r²SCAN+rVV10 run on amorphous AlOF, reaction Al(CO)* + 3 F* → Al vacancy + AlF3(CO)(g) at a top Al atom (originally bonded to 4 F and 2 O), 1.39 nm² cell of a rebuilt version of the surface (remark: not checked against measurements; a state may be metastable; one site of one small amorphous model) finished: energy cost of releasing the etch product from the surface into the gas phase = 4.89 eV
rev-vdW-DF2 run on cyclo[C(C(CH2)(CH3))CH(O)CHC(CH2)CHCH]* + O* → cyclo[C(C(CH2)2)CH(O)CHC(CH2)CHCH]* + OH* on Ru(0001) (remark: this method missed its lab check) finished: activation barrier with respect to the separately adsorbed reactants = 1.13 eV
transition-state theory on HSE06-D3(BJ)//r²SCAN+rVV10 run on Si0.5Ge0.5(100)-(2×1), with one F on each dimer atom, etch step (*Si)2GeF2 → the surface without it + GeF2(g) (GeF2 leaving; once the site has reacted with 1 F2), at a site where one Ge atom starts bonded to F at 1.72, F at 1.77, Si at 2.39, Si at 2.40 Å, 1.22 nm² cell (remark: r2SCAN+rVV10 missed its lab check on barriers; one random arrangement of the alloy; the products lie above the transition state) finished: log10 of the first-order rate constant k (s⁻¹) for crossing the barrier at 25 °C = -21.5, log10 of the first-order rate constant k (s⁻¹) for crossing the barrier at 250 °C = -6.4, log10 of the first-order rate constant k (s⁻¹) for crossing the barrier at 600 °C = 1.7
ωB97M-V//ωB97X-D3(BJ) run on the gas-phase reaction MoCl5 + B(OH)(OSiH3)2 → Mo(OB(OSiH3)2)Cl4 + HCl, second reactant: a molecular model of boron's hydroxyl; surface modeled: silica finished: Eckart tunnelling factor κ at 100 °C for the highest TS = 1.6, Eckart tunnelling factor κ at 200 °C for the highest TS = 1.3, Eckart tunnelling factor κ at 300 °C for the highest TS = 1.2, Eckart tunnelling factor κ at 400 °C for the highest TS = 1.2
harmonic transition-state theory on optB88-vdW//rev-vdW-DF2 run on reaction MoO2I2* + Al* → MoO2I* + AlI* on Mo(321) precovered with 5.4 Al per nm², slab area 1.11 × 10⁻¹⁴ cm² per cell (remark: the same calculation in rev-vdW-DF2 missed its lab check on clean surfaces' barriers; it may split as it lands; may be too fast, as any rise to the separated fragments isn't counted) finished: base-10 logarithm of the per-site forward rate constant in s⁻¹ at 200 °C and unit coverages = 10.2, base-10 logarithm of the per-site forward rate constant in s⁻¹ at 300 °C and unit coverages = 10.6, base-10 logarithm of the per-site forward rate constant in s⁻¹ at 400 °C and unit coverages = 10.9
r²SCAN ΔSCF on r²SCAN+rVV10 geometries run on bare NiAl(110), Cl atom (bonded to Si) of intact adsorbed SiH3Cl, coverage 1.08 per nm² (remark: not checked against measurements; partly dissociated, with a bond stretched by over 18%; at best metastable, as a reacted form is lower) finished: Cl 2p3/2 core-level shift (CLS) from Cl bound to Si in gas-phase SiH3Cl after conversion to the vacuum scale by adding the adsorbate-free surface's work function = -2.41 eV, Cl 2p3/2 CLS in the initial-state approximation, relative to Cl bonded to Si in gas-phase SiH3Cl, after addition of the adsorbate-free slab's work function = 0.34 eV, final-state component ΔE_final of the Cl 2p3/2 shift from Cl bonded to Si in SiH3Cl gas, after addition of the work function of the surface without adsorbate = -2.75 eV
r²SCAN ΔSCF on r²SCAN+rVV10 geometries run on α-cristobalite SiO2(101) surface with 4.9 single silanol groups per nm², Sn atom (in C6H20HfN3O3Sn; bonded to 3 O and N, and to 2 O of the surface) of the adsorbed product of the step Sn-O-H* + Hf(NMe2)4 → Sn-O-Hf(NMe2)3* + HNMe2 (earlier: SnCl4 binds at O-H and loses Cl as HCl, then H2O replaces the grafted group's Cl with OH, releasing HCl (three times)), surface coverage 0.61 nm⁻² (remark: not checked against measurements; the product may have lower forms) finished: initial-state component of the Sn 3d5/2 binding energy shift with respect to Sn coordinated by 4 Cl atoms in gaseous SnCl4 = -1.46 eV
CCSD(T)//ωB97X-D3(BJ) run on reaction TiClBr3(g) + e⁻ → TiBr3⁺(g) + Cl⁻(g) + e⁻ (remark: not checked against measurements; some of this molecule's thresholds have a large triples correction) finished: minimum energy thermochemically required for the reaction at 0 K = 8.99 eV
PBEsol on r²SCAN geometries run on amorphous HfO2 capacitor with W(110) electrodes and 6.2 excess O atoms per nm², model's only W atom bonded to six W and one O in the electrode in a stack (remark: atoms' shifts narrowly missed their lab check; one small model of the interface; the stack has a lower, rebuilt form) finished: W 4f binding-energy shift without final-state screening, taking the mean line inside the electrode as zero = -0.30 eV
rev-vdW-DF2 run on SiClF2 adsorbed on RhSi(011) (MnP type, b < a < c setting) with Si termination (remark: some starts fell apart, so it may be short-lived) finished: Bader net charge Q_ads = -0.12 e, work function change upon adsorption at one adsorbate per 1.58 nm² = 0.17 eV, highest-frequency harmonic mode of the adsorbate = 845 cm⁻¹
DFT-r2SCAN run on amorphous InGaZnO4, O atom (bonded to 1 In, 1 Ga and 1 Zn; 3.06 Å from the defect) at an O vacancy holding two H (charge 0; as two H on metals; the missing O was bonded to 3 In and 1 Zn; nearest metals In at 2.1 Å, In at 2.3 Å, Zn at 2.3 Å, In at 2.4 Å and Zn at 2.9 Å) (remark: not checked against measurements; a learned potential made the glass; includes a lasting rearrangement of the glass; with the core hole its sign may differ) finished: initial-state O 1s core-level binding energy shift relative to the O average in the defect-free film = -0.41 eV, initial-state O 1s core-level shift (CLS) from the same atom's binding energy in the pristine structure = -0.02 eV
ωB97M-V//ωB97X-D3(BJ) run on gaseous Ta(OH), name: hydroxotantalum finished: Ta 6s contribution to the hole orbital after ionisation without geometry relaxation = 89 %, vacated-MO fraction outside the free atoms' occupied AO shells (vertical ionization) = 6 %, root-mean-square radius of the orbital emptied on vertical ionisation = 1.9 angstrom
DFT-r2SCAN run on Al-doped Si3Ge (P-4m2, 1.04% of Si sites substituted, 3.8×10²⁰ cm⁻³), ordered alloy, periodic array of neutral dopants, site beside 2 Si and 2 Ge, at the undoped r2SCAN lattice, site symmetry mm2, no spin-orbit coupling (remark: the same calculation in HSE06 missed its lab check; another form is close in energy, and other methods may prefer it) finished: calculated ΔE_g on doping (host-like band edges) = -0.045 eV
RPBE//rev-vdW-DF2 run on reaction Co(tmeda)Cl2(g) + 2 SiH3N(CH3)2(g) → CoSi2(s) + tmeda(g) + 2 HN(CH3)2(g) + H2(g) + 2 HCl(g), tmeda: tetramethylethylenediamine (remark: this method missed its lab check, putting depositions too far uphill) finished: electronic energy change of the reaction, ΔE = -0.64 eV, reaction Gibbs energy at 200 °C with all gaseous species at partial pressures of 1 bar = -2.34 eV, reaction Gibbs energy at 300 °C with all gaseous species at partial pressures of 1 bar = -2.69 eV, reaction Gibbs energy at 400 °C with all gaseous species at partial pressures of 1 bar = -3.03 eV
r²SCAN+rVV10//rev-vdW-DF2 run on N(CH3)3 on Ir(111) (remark: the same calculation in rev-vdW-DF2 missed its lab check) finished: adsorption energy E_ads (negative = bound) = -1.71 eV, E_form (ref. CH4(g), NH3(g), H2(g)) = 1.25 eV
ωB97M-V/SMD//B3LYP-D4 with no outer waters run on aqueous [Al(HO2)(OH)(H2O)4]⁺, octahedral, singlet, ligand bound by 1 O, protonated at O; ligand, in any protonation state: peroxide finished: intrinsic atomic orbital (IAO) charge of the Al atom = 1.48 e, IAO fragment charge of the HO2 ligand = -0.61 e, mean q_IAO per H₂O ligand = 0.19 e, hydroxo ligand charge q(OH) from IAO population analysis = -0.62 e, net atomic charge of the most positive H from IAO population analysis = 0.448 e